With LAK on r2SCAN geometries, we obtain for InAlP2 (P-4m2) with Ge on 6.25% of the Al sites (6.8×10²⁰ cm⁻³) (ordered alloy, periodic array of neutral dopants, at the undoped r2SCAN lattice, no spin-orbit coupling) (remark: not checked against measurements) a Ge contribution to the conduction band minimum of 3.0 % and an energy of the minority-spin conduction band edge relative to the majority-spin edge of 0.015 eV.
Calculations on AlSb (F-43m) with Ge replacing 1.56% of the Al atoms (2.7×10²⁰ cm⁻³) (periodic dopant array, charge state q = 0, cell fixed to the undoped r2SCAN+rVV10 lattice, no SOC) with TASK on r2SCAN geometries (remark: not checked against measurements) yield a Ge contribution to the conduction band minimum of 2.1 % and an energy of the minority-spin conduction band edge relative to the majority-spin edge of 0.017 eV.